Calculated properties

Within DFT (r2SCAN), tetragonal Al3 Mn4 (I4/mmm) is found to have a B_0 of 195 GPa.
Co substituting for Cu in Na5CuO2S (P4/mmm) (1 in 4) was studied in TASK, where its total spin moment per cell equals 1.991 μB and its max. atomic spin moment m_s equals 1.983 μB.